compound & space group & case & functional & calculated VBM–CBM gap [eV] \\
\hline
rhombohedral TaAgO3 & R3c & structure relaxed at the r²SCAN level & CAM-B3LYP & 6.5 \\
monoclinic Pb3BiP3O12 & Cc & - & LAK & 4.3 \\